Pd3PtS4Se4 [P-1], biaxial ε∥ = +1.5%, (001) plane; HSE06 hybrid DFT (remark: doubtful: so small a gap may close between the k-points); calculated E_gap 0.0 eV
AgLaO3 [R-3c], R-3c before relaxation; DFT (PBE); calculated E_gap 0.0 eV
ordered HgS0.5Te0.5 [P-4m2], lattice fixed to that of Cd2STe; HSE06 hybrid DFT; calculated E_gap 0.0 eV
C15 Fe2Lu [Fd-3m], in the ferromagnetic phase; DFT (PBE); calculated E_gap 0.0 eV
ordered Cd0.5Zn0.5MnTe2 [Cm], biaxial ε∥ = -1%, (001) plane; DFT (PBE); calculated E_gap 0.3 eV
Ga8Se5S3 [P3m1], -1% biaxial strain in the (0001) plane; HSE06@PBE; calculated E_gap 2.1 eV
Ge2Ru2Th [I4/mmm], uniaxial [110] strain of +1.6%, laterally clamped; DFT (PBEsol); calculated E_gap 0.0 eV
ordered Ba0.5Sr0.5TiO3 [P4mm]; HSE06 hybrid DFT; calculated E_gap 3.2 eV; vs observed: Ba0.5Sr0.5TiO3 (alloy, Pm-3m): optical gap = 3.96 eV (film)
ordered NaTa0.5Nb0.5O3 [R3], at 4 gigapascals; HSE06@PBE; calculated E_gap 4.8 eV
Ni3Pd2PtSi3 [Pm], biaxial ε∥ = +1%, (001) plane; DFT (PBEsol); calculated E_gap 0.0 eV
LaMg3 [Fm-3m]; DFT (PBEsol); calculated E_gap 0.0 eV; vs observed: band gap = 0 eV (a metal, no gap)
ordered InSe0.75S0.25 [P3m1], biaxial ε∥ = -2%, (0001) plane; PBEsol+D3(BJ); calculated E_gap 0.7 eV